First-principles data

[DFT-PBE] Zr₃CN (R3c), neutral vacant N site (Va_N), periodic cell with 30 atoms: electronic DOS in a window of about ±0.4 eV centered on the Fermi energy = 0.626 states/eV per atom
[DFT-PBE] rock-salt GdN(001), 19.9 Å thick film: mean nearest-neighbour (NN) spacing = 2.428 angstrom, slab thickness between the outermost nuclei = 17.33 angstrom, shortest interatomic distance = 2.361 angstrom
[DFT-r2SCAN] CaB₃C₃ (R3m), Y on the Ca site (Y_Ca), 1/4 substitution: substitutional energy = -1.0 eV
[DFT-PBEsol] CeRbOSe (Pmm2), As on the Se site (As_Se), +1.2% biaxial strain in the (001) plane (indexed on the ordered cell), 25% As doping: total magnetic moment per cell = 2.998 Bohr magnetons, largest local magnetic moment (spin contribution) = 0.685 Bohr magnetons
[MACE-MPA-0 (machine-learned potential)] Ca2ZrTiO6 (I4/m): E_form = -3.3 eV atom⁻¹
[DFT-PBE] sulvanite (VCu₃S₄): ε∞ (isotropic average) = 7.055, directionally averaged long-wavelength refractive index = 2.656, birefringence Δn (ne − no) = 0.000
[TPSS] SnGeSeTe (P4mm) (remark: doubtful: the gap is so narrow that the bands may be crossed or inverted): computed band-gap energy = 0.1 eV
[PET-MAD-S 1.6 (machine-learned potential)] BeGeAs₂ (R3m), Sb on the Ge site (Sb_Ge), 1/7 substitution: substitutional energy = 1.1 eV
[DFT-r2SCAN] wurtzite InAs(101̄0) (P6₃mc), 7.4 Å thick film: E_surf = 0.5 J/m^2 [experiment: InAs (F-43m): surface energy = 0.43 J/m² (single crystal, (110) face, indentation)]
[DFT (LDA)] InN (F-43m), (110) surface, 3.6 Å film: ionization energy = 5.8 eV
[r2SCAN+D3(BJ)] HgCdS₂(100) (Pca2₁), 3.6 Å thick film (remark: doubtful: it includes the strain energy of another functional's geometry): E_surf = 0.4 J/m^2
[MACE-MPA-0+D3(BJ) (machine-learned potential)] BiSb₃Te₆ (Pm) (remark: without LO-TO splitting): highest Γ-point phonon frequency = 172 1/cm
[DFT (LDA)] Sn₃Si₄Ge (R3) (remark: doubtful: it includes the strain energy of another functional's geometry): enthalpy of mixing ΔH_mix from the R3 end members Sn₃Ge₅ and Sn₃Si₅ = 11.05 meV atom⁻¹
[DFT (LDA)] β-Ge3N4 (P63/m), (0001) surface, 7.7 Å film: electron affinity χ = 5.3 eV
[SevenNet-0 (machine-learned potential)] umangite (Cu₃Se₂), (100) surface plane, 6.4 Å thick film: E_surf = 0.8 J/m^2
[PET-OMat-S (machine-learned potential)] CoVSi(010) (Pnma), 5.3 Å thick film: E_surf = 2.8 J/m^2